Compound  System  Method  Remark  Defect formation energy difference ΔE<sub>f</sub> (segregated minus in bulk Si, negative if bound) [eV]
diffusion of the B interstitial or interstitialcy along the Σ9 (221)[1-10] symmetric tilt grain boundary in diamond-cubic Si  q = 0 e  GGA-PBEsol  not checked against measurements  -0.83